* a-InGaZnO4 (low density, 5.53 g/cc), Zn atom (bonded to 5 O at 1.90 to 2.18 Å), quenched, defect-free, sample ID 6: LAK on r²SCAN geometries (remark: such values missed their lab check; a learned potential made the glass) C_Q (e²qQ/h) of ⁶⁷Zn -10.7 MHz